Simulation summary

Ga2Te4S in C2/m, #12
functional: r²SCAN+D3(BJ)
remark: doubtful: the cell and its end members may not have kept one structure
E_mix (ref. Ga2Te5 and Ga2S5, both C2/m): 120.2 meV per atom